Calculated properties

hybrid DFT (HSE06) gives a neutral Zn vacancy in Zr3AgZn2 (P4/mmm) (24-atom cell, from the pure elements) (remark: doubtful: it includes the strain energy of another functional's geometry) a defect formation enthalpy ΔH_f of 2.0 eV.
DFT (LDA) predicts that Ta replacing Nb (Ta_{Nb}) (5-fold site) in Ba2Nb5O9 (P4/mmm, tetragonal) (substituted fraction x = 1/10) has a DOS near E_F (about ±0.4 eV) of 0.208 states/eV per atom.
DFT (LDA) gives Sc substituting for Ti in Ag2Cu2TiS4 (I-42m) (1 in 4) a theoretical max. energy gap near E_F of 1.528 eV and a theoretical energy of the lowest unoccupied state relative to the highest occupied state of 0.000 eV.
DFT (LDA) predicts that Cd replacing Ga (Cd_{Ga}) (site 1 of 3) in InGa3Al2N6 (P3m1, trigonal) (substituted fraction x = 1/12) (remark: doubtful: it includes the strain energy of another functional's geometry) has an energy of substitution of 3.7 eV.
BEEF-vdW gives the (100) Au3Ag2In2 surface (C2/m, monoclinic) (5.9 Å thick) an E_vac − E_F of 4.4 eV.
DFT (r2SCAN) gives TaCo2 (Fd-3m) a DOS near E_F (about ±0.4 eV) of 1.005 states/eV per atom, a spin polarisation near the Fermi level of 1.33 % and a maximum spin magnetic moment on a single atom of 1.397 Bohr magnetons.
HISS gives Ba2AgZn3In4 (C222, orthorhombic) a DOS near E_F (about ±0.4 eV) of 0.448 states/eV per atom.
r2SCAN+rVV10 predicts that a neutral Mg vacancy in MgZn2S2Se (Cm) (36-atom cell) (remark: doubtful: the moment doesn't fit the electron count, so bands are partly filled on this k-mesh) has a total spin moment per cell of 1.738 Bohr magnetons and a maximum spin magnetic moment on a single atom of 0.307 Bohr magnetons.
DFT (LDA) predicts that a neutral Y vacancy (V_{Y}) (site 1 of 2) in Y8Sn5Bi (I-4, tetragonal) (28-atom cell, chemical potentials of the pure elements) (remark: doubtful: it includes the strain energy of another functional's geometry) has a defect formation enthalpy ΔH_f of 2.5 eV.
OFR2 predicts that Co replacing S (Co_{S}) (site 3 of 8) in AsS2 (P21, monoclinic) (substituted fraction x = 1/16) has a theoretical max. energy gap near E_F of 0.675 eV and a theoretical energy of the lowest unoccupied state relative to the highest occupied state of 0.675 eV.
PET-OMat-S (machine-learned potential) predicts that a neutral Pt vacancy (V_{Pt}) (site 3 of 4) in YZr2Pt9 (P4/mmm, tetragonal) (24-atom cell, chemical potentials of the pure elements) has a defect formation enthalpy ΔH_f of 2.2 eV.
r2SCAN+SOC predicts that the (100) Pt2Sn surface (I4/mmm, tetragonal) (7.8 Å thick) (remark: doubtful: it includes the strain energy of another functional's geometry) has a surface energy of 1.4 J/m².